Calculated properties

Task: estimate the DFT-PBEsol result for Pt4NiGa (Cmmm, no. 65) (ISPIN = 1).
Answer: lattice parameter a 3.895 Å, b-axis lattice constant 11.10 Å, unit cell dimension c 3.884 Å, crystal density 17.97 g/cm³ and nearest-neighbor distance averaged over all atoms 2.614 Å

Task: estimate the r2SCAN+D3(BJ) result for C5H3I2N (Fmm2, no. 42) (ε_[100] = -0.75%, uniaxial).
Answer: calculated minimum direct band gap 3.635 eV

Q: What does DFT-HSE06 give for CuZn2P2O8 (P-1, no. 2) (-2.4% isotropic strain within the (100) plane)?
A: The max. atomic spin moment ms is 0.758 μ_B, the E_strain is 7.040 meV per atom and the avg. in-plane stress (+ = tension) is -4.008 GPa.

Task: estimate the DFT-HSE06 result for Pb5HgS6 (C2/m) (+1.6% biaxial strain in the (001) plane, other dimensions held).
Answer: calculated band gap 1.2 eV